First-principles data

[DFT (r2SCAN)] Ag1 F6 Ge1 (space group P1̄): average frequency weighted by the Ag partial VDOS = 143 cm⁻¹, average frequency weighted by the Ge partial VDOS = 301 cm⁻¹, average frequency weighted by the F partial VDOS = 323 cm⁻¹
[HSE06+SOC] Ba2 Bi4 Ca3 (space group P2₁/c): thermoelectric power of the undoped crystal at room temperature = 66 μV K⁻¹, thermoelectric power of the undoped crystal at 600 K = 157 μV K⁻¹, thermoelectric power of the undoped crystal at 900 K = 139 μV K⁻¹
[HSE06+SOC] Cs2Au2SnS4 (space group Fddd), holes: thermoelectric power at room temperature and a carrier density of 1e+18 cm⁻³ = 648 μV K⁻¹, thermoelectric power at room temperature and a carrier density of 1e+19 cm⁻³ = 450 μV K⁻¹, thermoelectric power at room temperature and a carrier density of 1e+20 cm⁻³ = 259 μV K⁻¹, thermoelectric power at room temperature and a carrier density of 1e+21 cm⁻³ = 100 μV K⁻¹
[HSE06+SOC] Cu1 Ga1 Mg2 S4 (space group I4̄2m), holes: thermoelectric power at 900 K and a carrier density of 1e+18 cm⁻³ = 838 μV K⁻¹, thermoelectric power at 900 K and a carrier density of 1e+19 cm⁻³ = 640 μV K⁻¹, thermoelectric power at 900 K and a carrier density of 1e+20 cm⁻³ = 442 μV K⁻¹, thermoelectric power at 900 K and a carrier density of 1e+21 cm⁻³ = 250 μV K⁻¹
[r2SCAN+U] NiSiO₃ (nickel metasilicate) (space group C2/c): average frequency weighted by the Ni partial VDOS = 218 cm⁻¹, average frequency weighted by the Si partial VDOS = 591 cm⁻¹, average frequency weighted by the O partial VDOS = 519 cm⁻¹
[r2SCAN+SOC] Cd1 Sn1 Yb1 (space group P6̄2m) (remark: The undoped crystal's own electrons and holes change the coefficient by 10 μV/K or more up to 10²¹ per cm³ at 300 K, up to 10²¹ at 600 K and up to 10²¹ at 900 K, and the second set's often at heavier doping and lower temperature too. Those values, of which some even have their sign reversed, hang on the overlap, and on giving electrons and holes the same relaxation time. r2SCAN can close a real gap): thermoelectric power of the undoped crystal at room temperature = -144 μV K⁻¹, thermoelectric power of the undoped crystal at 600 K = -126 μV K⁻¹, thermoelectric power of the undoped crystal at 900 K = -100 μV K⁻¹
[DFT (r2SCAN)] Heusler Ni2ZrGa (space group Fm-3m) (remark: without LO-TO splitting): highest-frequency Γ mode without LO–TO splitting = 226 cm⁻¹
[r2SCAN+rVV10 and r2SCAN] Y₂Se₃ (yttrium sesquiselenide) (space group Fddd): Fröhlich α (holes) = 1.66, polaronic binding energy of a hole = 50 meV, m_pol (holes) = 1.0 m_0, average ħω_LO = 29 meV
[r2SCAN+SOC] vacancy-ordered double perovskite cesium hexachlorotellurate (space group Fm3̄m), holes: (PF/τ)_max (300 K) = 20 ×10¹⁰ W/(m K² s), (PF/τ)_max (600 K) = 27 ×10¹⁰ W/(m K² s), (PF/τ)_max (900 K) = 28 ×10¹⁰ W/(m K² s)
[r2SCAN+SOC] Lu1 Nb1 O6 Sr2 (space group P2₁/c), n-type carriers: (PF/τ)_max (300 K) = 25 ×10¹⁰ W/(m K² s), (PF/τ)_max (600 K) = 54 ×10¹⁰ W/(m K² s), (PF/τ)_max (900 K) = 75 ×10¹⁰ W/(m K² s)
[r2SCAN+U] B2 Ga1 Ni1 O6 (space group P1̄): mean phonon frequency = 553 cm⁻¹, Debye temperature from the first moment of the phonon density of states = 1061 K, largest gap in the vibrational density of states (VDOS) = 244 cm⁻¹, phonon zero-point energy EZP = 102.9 meV per atom, constant-volume specific heat capacity at 298 K = 0.616 J/g·K
[r2SCAN+SOC] SrInAs (space group Pnma), holes (remark: The undoped crystal's own electrons and holes change the coefficient by 10 μV/K or more up to 10²⁰ per cm³ at 300 K, up to 10²⁰ at 600 K and up to 10²⁰ at 900 K, and the second set's often at heavier doping and lower temperature too. Those values, of which some even have their sign reversed, hang on the overlap, and on giving electrons and holes the same relaxation time. r2SCAN can close a real gap. HSE06 gives these bands no gap): thermoelectric power at room temperature and a carrier density of 1e+18 cm⁻³ = -10 μV K⁻¹, thermoelectric power at room temperature and a carrier density of 1e+19 cm⁻³ = -9 μV K⁻¹, thermoelectric power at room temperature and a carrier density of 1e+20 cm⁻³ = -2 μV K⁻¹, thermoelectric power at room temperature and a carrier density of 1e+21 cm⁻³ = 13 μV K⁻¹